DFT results

transition-state theory on r2SCAN+rVV10 predicts that RuO4 adsorbed on a full inhibitor layer of butylphosphonic acid (bound by BuPO3H2 → PC4H10O3* + ½ H2; 5.7 per nm²) on bare Ru(0001) slab (lateral cell area: 1.57 nm²) (remark: not checked against measurements; each molecule is taken to wait as the bound ion; the adsorbed precursor is ionized, so this holds only at about one per cell; the reference layer relaxed to a lower form; with estimated vibrations) has an activation energy of non-dissociative desorption at 250 °C (Arrhenius) of 1.03 eV, a log10(ν_des / s⁻¹) for desorption of the intact molecule at 250 °C of 15.4, a log10[k_des,mol (s⁻¹)] at 150 °C of 3.1, a log10[k_des,mol (s⁻¹)] at 250 °C of 5.5 and a log10[k_des,mol (s⁻¹)] at 350 °C of 7.1.